With PBE, we obtain for an atomically thin sheet of HfSeTe (at an in-plane biaxial strain of +2%) (remark: doubtful) a VBM depth below vacuum of 4.70 eV.
Calculations on tetragonal InTe with PET-MAD-S 1.6 (machine-learned potential) yield a ΔHf of -0.40 eV per atom. As measured, InTe (I4/mcm) has a formation enthalpy of -17.2 kcal/mol (298 K).
Calculations on a (1 0 0) slab of TiLiO2 (I41/amd) (film 6.1 angstroms in thickness) with r2SCAN yield a WF of 2.15 eV.
Calculations on PtZrSi2 (Pmma) with MACE-MPA-0 (machine-learned potential) yield a cell volume per atom of 16.5 Å³/atom.
With PBEsol, we obtain for ZrFe6Si5Ge (P-6m2) (remark: not the ground state) a cell volume per atom of 12.3 Å³/atom.
With PBEsol, we obtain for a neutral vacant O site (Va_O) (next to 2 Ti) in TiBaO3 (Pm) (30-atom host supercell) an avg. 1NN radial relaxation around the defect (+ outward, − inward) of 0.148 Å and a largest host-atom relaxation distance of 0.167 Å.
Calculations on a neutral vacant Ge site (Va_Ge) in Ge3N4 (I-43d) (28-atom host supercell) with PBE+D3(BJ) yield a net spin magnetic moment per cell of 4.001 μB and a maximum atom-resolved spin moment of 0.483 μB.
With rev-vdW-DF2, we obtain for a (0 1 0) slab of In2YN3 (Immm) (film 4.8 angstroms in thickness) a γ_surf of 1.03 J m⁻².
Calculations on the (11-20) surface of InAlAsSb (R3m) (8.8 Å film) with HSE03 yield an electron affinity of 3.83 eV.
Calculations on a substitutional Co impurity at the Fe site (Co_Fe) in ilmenite FeTiO3 (1/8 substitution) with PBEsol yield a cell length a of 5.014 Å, a unit-cell parameter c of 13.87 Å, a ⟨dNN⟩ (dopant site, 6-fold coordination) of 2.072 Å and a volume change per atom of -0.104 %.
With PBEsol, we obtain for a neutral O vacancy in BaSb2O6 (P-31m) (27-atom cell) an avg. 1NN radial relaxation around the defect (+ outward, − inward) of -0.055 Å and a largest host-atom relaxation distance of 0.205 Å.
Calculations on an atomically thin sheet of PdPtS4 with rev-vdW-DF2 yield an electron affinity of 5.20 eV.